α-quartz GeO2 in P3221, (0001) surface, 7.7 Å film by optB88-vdW => ionisation energy 8.51 eV
tetragonal NbAlPb2O6 in P4/mmm, no. 123 by PBEsol => unit cell dimension a 3.942 Å, c-axis lattice parameter 7.800 Å
(11-20) rhombohedral Ti2CN surface in R-3m, no. 166, 7.6 Å thick by PBE => work function Φ 3.64 eV
trigonal In3Ag2 in P-3m1, no. 164 by r2SCAN => unit cell dimension a 4.733 Å, c-axis lattice parameter 5.909 Å, density 8.115 g/cm^3, average nearest-neighbor distance ⟨dNN⟩ 2.868 Å, smallest interatomic separation 2.861 Å
ilmenite-type TiMgO3 by GW (G0W0 from PBE) => calculated VBM–CBM gap 5.76 eV; vs lab value: band gap 3.7 eV (298 K)
monoclinic W2S3Se in Cm, no. 8, 2D sheet, 3-layer stack by PBE+D3(BJ) (remark: doubtful) => electron affinity χ 4.82 eV
monoclinic GaIn2PAs2 in Cm, no. 8, neutral arsenic vacancy (V_As) (next to 1 Ga and 3 In), 36 atoms per supercell by PBEsol => mean radial displacement of the defect's first coordination shell (positive outward) -0.216 Å, maximum change in position of a host atom 0.521 Å
Ga3PBi2 in Imm2, (100) surface, 4.2 Å film by PET-OMAD-S (machine-learned potential) => surface energy γ 0.39 J/m²
tetragonal Mo3B2 in P4/mbm, no. 127, neutral boron self-interstitial (B_i), B-rich case, periodic cell with 30 atoms by r2SCAN+D3(BJ) => E_f 3.09 eV
(311) cubic V surface in Im-3m, no. 229, 5.0 Å thick by PBE => work function Φ 3.78 eV; vs lab value: V (Im-3m): work function 4.44 eV (contact potential)
rhombohedral GeSb2Se4 in R3m, no. 160, neutral selenium vacancy (V_Se) (next to 6 Sb), 28-atom cell, chemical potentials of the pure elements by vdW-DF (remark: doubtful: it includes the strain energy of another functional's geometry) => E_f 1.27 eV
(010) monoclinic In2Ni3Sb2 surface in Cm, no. 8, 4.1 Å thick by PBE => average nearest-neighbor distance ⟨dNN⟩ 2.529 Å, extent of the slab's atomic coordinates along the surface normal 2.864 Å, smallest interatomic separation 2.480 Å
rhombohedral InSbTe3 in R3m, no. 160, 2D sheet, 1 monolayer by PBEsol+D3(BJ) (remark: doubtful: it includes the strain energy of another functional's geometry) => heat of formation -0.02 eV per atom
(101) tetragonal Bi2O2Se surface in I4/mmm, no. 139, 7.4 Å thick by r2SCAN+rVV10 => ionisation energy 4.99 eV; vs lab value: Bi2O2Se (I4/mmm): ionisation energy 5.1 eV (n-type, valence band level)
monoclinic MoWO4 in Cm, no. 8, 2D sheet, 2-layer stack by HSE06@PBE => electron affinity χ 4.98 eV
MoW2Si6, slab cut parallel to the (001) plane, ~10 Å thick ({100} of the parent tetragonal lattice) by LDA => work function Φ 5.13 eV